Simulation summary

Crystal & Case & Method & Remark & O K-edge XANES onset shift (same atom, with defect minus without) [eV] & Defect-induced shift of the same atom's O K-edge absorption centroid [eV] \\
\hline
amorphous oxide with a metal composition of In:Ga:Zn = 2:1:2 & O atom (neighbours Zn at 1.88 Å (which has 3 O), Zn at 1.94 Å (4 O), In at 2.03 Å (6 O); 3.02 Å from the defect) at an O vacancy (charge 0; the missing O was bonded to 1 In and 3 Zn; nearest metals Zn at 1.5 Å, Zn at 1.6 Å, In at 2.0 Å, Zn at 3.1 Å and Ga at 3.6 Å) & LAK with a full core hole on r²SCAN geometries & such values missed their lab check; a learned potential made the glass & -0.26 & 0.09 \\
a-InGaO (In:Ga = 3:1) & O atom (neighbours Ga at 1.82 Å (which has 4 O), In at 2.08 Å (5 O), In at 2.13 Å (5 O); 2.39 Å from the defect) at an O vacancy (charge +2; the missing O was bonded to 4 In; nearest metals In at 2.4 Å, In at 2.5 Å, In at 2.6 Å, In at 3.1 Å and In at 3.2 Å) & LAK with a full core hole on r²SCAN geometries & such values missed their lab check; a learned potential made the glass; includes a lasting rearrangement of the glass & -0.26 & -0.33 \\
a-InZnO (In:Zn = 1:3) & O atom (neighbours Zn at 2.00 Å (which has 5 O), In at 2.03 Å (5 O), In at 2.05 Å (4 O); 2.31 Å from the defect) at an O vacancy (charge +2; the missing O was bonded to 2 In and 2 Zn; nearest metals In at 2.1 Å, Zn at 2.6 Å, Zn at 2.6 Å, In at 2.7 Å and Zn at 3.2 Å) & r²SCAN with a full core hole & such values missed their lab check; a learned potential made the glass; includes a lasting rearrangement of the glass & -1.01 & 0.11 \\
am-InGaZnO4 & O atom (of a hydroxyl; neighbours Ga at 1.86 Å (which has 5 O), In at 2.17 Å (6 O); H at 1.035 Å; 1.03 Å from the defect) at interstitial H (charge +1; as a hydroxyl; nearest metals Ga at 2.3 Å, Zn at 2.6 Å, In at 2.8 Å, In at 2.9 Å and In at 3.0 Å) & r²SCAN with a full core hole & such values missed their lab check; a learned potential made the glass; includes a lasting rearrangement of the glass & 1.07 & 0.97 \\